DFT results

| crystal | space group | system | theory | E_vac − EF [eV] |
|---|---|---|---|---|
| Ga8Au5K | P-3m1 | (0001) slab | r²SCAN | 1.37 |
| Hf3ON | Fddd | (101) slab | GGA-PBEsol | 3.38 |
| cubic NiP2 | Pa-3 | (111) surface, no spin | r²SCAN | 5.09 |
| Sc3S4 | I4/mmm | (100) slab | r²SCAN | 3.71 |
| SnCoNb half-Heusler | - | (110) slab, spin-paired calculation | r²SCAN | 4.41 |
| Nb5GeSb2 | I4/mcm | (211) slab | r2SCAN+rVV10 | 3.90 |
| PdCa | Cmcm | (010) slab | GGA-PBEsol | 2.95 |
| ScSi | I41/amd | (114) slab | r²SCAN | 3.71 |
| ordered Y2In0.5Al0.5Si2 | P4/m | (120) slab | r²SCAN | 4.00 |
| Ta2W2B | Cmcm | (061) surface | r²SCAN | 4.63 |
| W7N | I4/m | (112) slab | r²SCAN | 4.58 |
| Al4Ir3Os | R-3m | (01-18) slab | r²SCAN | 5.05 |